Calculated properties

Formula; Symmetry; Case; Theory; Remark; Result
Ta5N6; P63/mcm; interstitial Ru atom (Ru_i); optB86b-vdW on r²SCAN geometries; not checked against measurements; heat of solution of Ru from bulk ruthenium 4.07 eV
bare AlN(10-10) surface; -; ordered monolayer of the carboxylic acid C8H8O2 (R-COOH → RCOO* + H*, R = benzyl, H* on a surface anion), molecular coverage 4.32 nm⁻², 2 per periodic cell; rev-vdW-DF2; "this kind of calculation missed its lab check; such tilts were far too large"; average cant angle of the tails, measured from the surface normal 34 deg
dimerized Si0.5Ge0.5(100) with OH at the Si end and H at the Ge end of each dimer, on alternating sides of the row; -; etch step (*GeH)(*Si)2Si(OH) + HF(g) + H2O(g) → (*Si)2SiF(OH) + *GeH2 + H2O(g) (HF breaking the Si-Ge dimer bond, with H2O as the proton's relay), central Si, starting bonds to O/Si/Si/Ge = 1.66/2.35/2.36/2.47 Å, dissociation of the 2.47 Å bond, 1.22 nm² per cell; RPBE//r²SCAN+rVV10; "r2SCAN+rVV10 missed its lab check on barriers; one random arrangement of the alloy"; "ΔE‡ relative to the initial state of the path 1.18 eV; TS energy relative to isolated reactants 0.51 eV; reverse barrier height measured from the adsorbed product state 1.46 eV; max(E_later − E_earlier) over all pairs of states on the reaction pathway, desorption included 1.18 eV"
Pca2_1 Hf0.5Zr0.5O2 (101) slab in vacuum (16 cation layers); -; polar axis along c, alternating Hf and Zr planes, clean surfaces; one-shot HSE06 on r²SCAN+rVV10 orbitals and geometries; "not checked against measurements; it may have no barrier to the lower form; only metastable; the k-mesh can miss a band edge"; "IP of the P+ surface 3.36 eV; ionization energy of the negative polar surface 7.36 eV; electron affinity of the positive polar surface 1.45 eV; E_vac − E_CBM at the negative polar face 5.45 eV; calculated energy gap (counting any surface states) 1.9 eV"
MgZnO2(Pmc21):Si_Zn 12.5%, 2.6×10²¹ cm⁻³; -; chemically ordered alloy, supercell of neutral dopants, lattice constants from undoped r2SCAN, m dopant site, SOC not included; DFT-r2SCAN; "not checked against measurements; the host is distorted throughout the cell"; "calculated first moment of the second-lowest in-gap impurity band, measured from the VBM 2.37 eV; calculated lowest energy of the second-lowest impurity band in the forbidden gap, measured from the valence-band maximum 1.75 eV; calculated second-lowest in-gap impurity-band top, E − E_VBM 2.56 eV; fraction of states filled in the second-lowest impurity band in the band gap 100 %; percentage of the second-lowest gap impurity band residing on the Si atom 2 %; silicon-neighbour weight of the 2nd-lowest impurity band in the gap 3 %"
hydroxylated (101) face of α-cristobalite SiO2 with 4.9 OH nm⁻² present as single silanols; -; "band of the Si-O stretch of OH bonded to Si (mixed with the motion of the slab's own bonds; bend of OH bonded to Si; the higher in wavenumber of 2 such; 3 modes per cell) at the reacting site after the step La-O-H* + HfCl4 → La-O-HfCl3* + HCl (earlier: LaCp3 binds at O-H and loses Cp as CpH, then H2O replaces the grafted group's Cp with OH, releasing CpH (twice)), A_cell = 1.6 nm²"; r²SCAN+rVV10; the product may have lower forms; "mean bond distance of the stretching bonds 1.622 angstrom; Cartesian force constant of the bonded pair projected onto the bond axis 27.8 eV/Å²; share of the assigned vibration in the band 58 %"
Si3H8(ads) → SiH3SiHSiH3(ads) + H(ads) on Si-terminated CoSi2(111), CO-precovered at 3.6 nm⁻²; -; lateral cell area: 1.12 nm²; rev-vdW-DF2; this method missed its lab check on clean surfaces' barriers; Ea from the adsorbed reactant 0.50 eV
gas-phase reaction of SiH2(CH3)(N(CH3)2) with H2 giving SiH3N(CH3)2 and CH4; -; -; transition-state theory with Eckart tunneling on PW6B95-D3(BJ)//ωB97X-D3(BJ); the same calculation in ωB97M-V missed its lab check on rates; "log10 of the high-pressure-limit rate constant (cm³ molecule⁻¹ s⁻¹) at 100 °C -48.8; log10 of the high-pressure-limit rate constant (cm³ molecule⁻¹ s⁻¹) at 200 °C -41.3; log10 of the high-pressure-limit rate constant (cm³ molecule⁻¹ s⁻¹) at 300 °C -36.3; log10 of the high-pressure-limit rate constant (cm³ molecule⁻¹ s⁻¹) at 400 °C -32.8"
polar orthorhombic (Pca21) ZrO2 with Ba on 6.25% of the cation sites and compensating vacancies on 3.12% of the O sites; -; clamped to the polar phase's (111) plane at -2% biaxial strain, in its own lowest orientation, one quasi-random Zr30Ba2O62 cell; HSE06 on r²SCAN+rVV10 geometries; not checked against measurements; total energy difference with respect to the Pca2_1 ferroelectric film 0.0 meV per formula unit
β-Si3N4(0001) covered with NH2 (6.0 nm⁻²) and NH (6.0 nm⁻²); -; band of the Si-N stretch of NH2 bonded to Si (3 modes per cell) at the reacting site before the step N-H* + Si(nPr)(OMe)3 → N-Si(nPr)(OMe)2* + MeOH, A_cell = 1.5 nm²; DFT-PBEsol; -; mean bond distance of the stretching bonds 1.732 angstrom
SnO2 (amorphous); -; one Ne atom, at one cell's bottleneck, in a ring of 5 Sn and 5 O atoms, centred 1.64 Å from the nearest atom of the undisturbed glass, closest contact Ne to O 2.19 Å, at the transition state; r²SCAN+rVV10; a learned potential made the glass; "harmonic vibrational frequency of the guest's highest mode with the glass atoms frozen 470 1/cm; 2nd highest harmonic vibrational wavenumber of the guest in the rigid glass 320 1/cm"
H3O⁺-assisted Si–O bond scission by HF in the tin silicate cluster SiF3-OSn(OH)3 in water; -; 1 M pre-complexed etchant, +3 explicit H2O, associative route; r²SCAN-D4/SMD//B3LYP-D4; "this method missed its lab check; the change with temperature is unreliable; the metal has fewer neighbors than in many solids, so may react far more easily than its film; the metal may hold too few waters; forms with a further bridge, which can be much lower, were left out"; common logarithm of the transition-state theory (TST) rate per bond per second with 1 molar pre-associated etchant at 80 °C 8.3